Calculated properties

With HSE06 + SOC, we obtain for holes in GeSiS3 (P21/c) an absolute Seebeck coefficient S(T = 600 K) at doping level N = 1e+18 cm⁻³ of 718 μV/K, an absolute Seebeck coefficient S(T = 600 K) at doping level N = 1e+19 cm⁻³ of 520 μV/K, an absolute Seebeck coefficient S(T = 600 K) at doping level N = 1e+20 cm⁻³ of 323 μV/K and an absolute Seebeck coefficient S(T = 600 K) at doping level N = 1e+21 cm⁻³ of 129 μV/K.

With DFT-r2SCAN, we obtain for dysprosium(III) sulfide (No. 62) (temperature: 600 K) a κ_ph of 1.3 W/mK, a lattice thermal conductivity κ_pure of isotopically pure material of 1.3 W/mK, a lattice thermal conductivity at a grain size of 100 nm of 1.2 W/mK, a lattice thermal diffusivity (D_lat) of 0.71 mm²/s, a C_V of 1.89 MJ/(m³ K) and a heat-capacity-weighted anharmonic phonon linewidth as a percentage of frequency of 4.8.

With r²SCAN+rVV10, we obtain for Ag1 B1 Se2 (No. 2) a mean atomic volume of 24.1 Å³ per atom.

With HSE06 + SOC, we obtain for Ca1 Se6 Sn5 (No. 12) an undoped electrical conductivity over relaxation time along the best-conducting direction at 300 K of 0.0011 ×10¹⁸ per Ω m s, an undoped electrical conductivity over relaxation time along the best-conducting direction at 600 K of 0.12 ×10¹⁸ per Ω m s, an undoped electrical conductivity over relaxation time along the best-conducting direction at 900 K of 0.87 ×10¹⁸ per Ω m s, a σ_2/τ (undoped, 300 K) of 0.00090 ×10¹⁸ per Ω m s, a σ_2/τ (undoped, 600 K) of 0.099 ×10¹⁸ per Ω m s and a σ_2/τ (undoped, 900 K) of 0.73 ×10¹⁸ per Ω m s.